TbNiRhAs2 [P4/nmm] by r²SCAN (remark: 4f moments left out) => magnetization M 0.00 Bohr magnetons per atom
Sr$_3$SnI$_2$ (strontium tin iodide) [#71] by HSE06 => theoretical bandgap energy 0.36 eV
ScNiAs [F-43m] by r²SCAN => heat of formation -1.08 eV/atom
AgMgGaTe$_3$ (silver magnesium gallium telluride) [#8] by the study of doping limits (r2SCAN+rVV10, against HSE06's band edges) => n-type doping limit below the CBM 0.33 eV, p-type doping limit above the VBM 0.02 eV